Simulation summary

C4H9N in #14, [100]–[010] shear strain: +4.5% by HSE06+D3 -> mean nearest-neighbour distance 1.082 Å, shortest N nearest-neighbour distance 1.025 Å, longest N–X distance (X = first-shell neighbor) 1.025 Å